With r²SCAN, we obtain for Ga3 La2 Pd4 Sn1 (P-4m2) an absorptive part of the interband relative permittivity at 3 eV of 6.6 and an absorptive part of the interband relative permittivity at 5 eV of 7.0.
With r²SCAN shifted to the HSE06 gap+SOC, we obtain for Bi1 Ca1 Na1 (P-62m) a long-wavelength limit of the optical refractive index n_∞ of 3.41, an ion-clamped dielectric constant of 11.6, a real refractive index (589 nm) of 3.68, a birefringence Δn at long wavelengths of 0.049, a birefringence Δn at 589 nm of 0.429 and a threshold energy for direct absorption of 1 per micrometer of 0.60 eV.
With r²SCAN, we obtain for In4 Pt4 Y3 (Immm) an atomic volume of 22 Å³ per atom.
Calculations on Nb1 Pt1 Zn1 (Immm) with r²SCAN yield an orbital-resolved DOS at E_F for Nb 4d (eV⁻¹ per Nb atom) of 0.75, an orbital-resolved DOS at E_F for Pt 5d (eV⁻¹ per Pt atom) of 0.12 and an orbital-resolved DOS at E_F for Zn 3d (eV⁻¹ per Zn atom) of 0.013.
Calculations on Ru-99 Moessbauer spectrometry of Ru1 V2 (I4/mmm) with r²SCAN yield an isomer shift (IS) at the Ru site relative to Ru metal of 0.13 mm/s, an e²qQ for Ru of -0.15 mm/s, a V_zz at the Ru nucleus of -1.92 ×10²¹ V/m² and a Ru-site field-gradient asymmetry parameter of 0.00.
With r²SCAN, we obtain for Ru-99 Moessbauer spectrometry of Pu5 Ru3 (I4/mcm) a mean IS (vs. metallic Ru) of 0.21 mm/s.
With r²SCAN, we obtain for CaIn3Sn (Cmcm) a ρλ along the worst axis of 33.8 ×10⁻¹⁶ Ω m².
With r²SCAN, we obtain for Sc5Rh4Si6 (Immm) an ε′(633 nm) of 7.6 and an Im(ε) at 633 nm of 14.
With r²SCAN+rVV10 shifted to the HSE06 gap, we obtain for RbCeAuS3 (Cmcm) a refractive index for 589 nm light polarised parallel to the a-axis of 3.65, a refractive index along the b axis at 589 nm of 2.59 and a refractive index at 589 nm for light polarized along c of 3.92.
Calculations on In1 O8 Rb1 Se2 (R-3) with HSE yield a theoretical energy band gap of 5.0 eV.
Calculations on Ca1 Ni3 Sr1 (P3m1) with r²SCAN+rVV10 (remark: metallic, and in good metals electrons carry most of the heat) yield a bulk/shear modulus ratio of 2.13, a compressional wave velocity of 4.05 km/s, a shear sound velocity of 2.18 km/s, a Debye-averaged speed of sound of 2.43 km/s, a characteristic Debye temperature Θ of 253 K and a minimum phonon thermal conductivity of 0.57 W/m·K.
Calculations on Ba3 Ni1 Sn4 (Pmmn) with r²SCAN yield an absorptive part of the interband relative permittivity at 3 eV of 13 and an absorptive part of the interband relative permittivity at 5 eV of 6.8.
With r²SCAN, we obtain for Y6Ru5Rh (Immm) a volume-normalized absorption cross section of a small nanosphere in water (400–700 nm) of 20 μm²/μm³ and a volume-normalized absorption cross section of a small nanosphere in water (700–1350 nm) of 8.2 μm²/μm³.
With r²SCAN shifted to the HSE06 gap, we obtain for Cr1 Nd1 O1 S2 (C2/m) a long-wavelength limit of the optical refractive index n_∞ of 2.79, an ion-clamped dielectric constant of 7.78, a real refractive index (589 nm) of 3.35, a birefringence Δn at long wavelengths of 0.295, a birefringence Δn at 589 nm of 0.646 and a threshold energy for direct absorption of 1 per micrometer of 2.03 eV.
Calculations on Ca1 Pd1 Zn3 (Cmcm) with r²SCAN yield a magnitude of C_Q(Pd) of 156 MHz and a highest-frequency Pd NQR line of 45.3 MHz.
With r²SCAN shifted to the HSE06 gap, we obtain for K1 O6 Sb1 Te1 (P312) a long-wavelength limit of the optical refractive index n_∞ of 1.72, an ion-clamped dielectric constant of 2.97, a real refractive index (589 nm) of 1.75, a birefringence Δn at long wavelengths of 0.064, a birefringence Δn at 589 nm of 0.069 and an Abbe number (ν_d) of 42.
Calculations on Al5 Ca1 Zn2 (Immm) with r²SCAN yield an average QTAIM charge of Ca of 1.38 e, an average QTAIM charge of Zn of -1.83 e and an average QTAIM charge of Al of 0.46 e.
With HSE, we obtain for CaBr2·H2O (Pnma) a theoretical energy band gap of 5.6 eV.
Calculations on hexagonal dimanganese phosphide with r²SCAN yield a volume-normalized absorption cross section of a small nanosphere in water (400–700 nm) of 16 μm²/μm³ and a volume-normalized absorption cross section of a small nanosphere in water (700–1350 nm) of 4.9 μm²/μm³.
With r²SCAN+U, we obtain for CaMn7O12 (Im-3) a number of 3d electrons per manganese atom in filled states of 4.9, an E_F-referenced center of mass of the occupied Mn 3d partial DOS of -4.70 eV, a number of 2p electrons per oxygen atom in filled states of 5.1 and an E_F-referenced center of mass of the occupied O 2p partial DOS of -4.38 eV.
With r²SCAN+rVV10, we obtain for Br9 Mg2 Pu1 Rb3 (P-3m1) a magnetization M of 0.4 μB per atom.
With r²SCAN, we obtain for Ag2 Au1 K2 (Immm) an ε′(633 nm) of -5.8 and an Im(ε) at 633 nm of 6.7.
With r²SCAN, we obtain for Ag1 Y1 Zn10 (Pmmm) a spectral width of the hyperbolic regime of 0.00 eV and an average interband dielectric loss factor ε″ over the 800–2500 nm band of 38.
Calculations on Cu1 Mg14 O16 Zn1 (P4/mmm) with r²SCAN shifted to the HSE06 gap yield a refractive index perpendicular to the c axis at 589 nm of 1.71 and a refractive index at 589 nm for light polarized along c of 1.92.